First-principles data

- MgFePdPt [Pmma], Pmma order with 100% unlike pairs: PET-OMat-S (machine-learned potential) total-energy difference E − E(ordered Pmmm) -5.657 meV atom⁻¹
- MgSnS2 [Pmm2]: rSCAN (remark: doubtful: it includes the strain energy of another functional's geometry) total-energy difference E − E(ordered Pmmm) 1.957 meV atom⁻¹
- orthorhombic Ru4ZrHf3 [Fmmm]: DFT-HSE06 (remark: doubtful: it includes the strain energy of another functional's geometry) total-energy difference E − E(ordered Pmmm) -0.204 meV atom⁻¹
- MgCd3S3Se [Fmm2]: DFT-r2SCAN total-energy difference E − E(ordered Pmmm) -2.821 meV atom⁻¹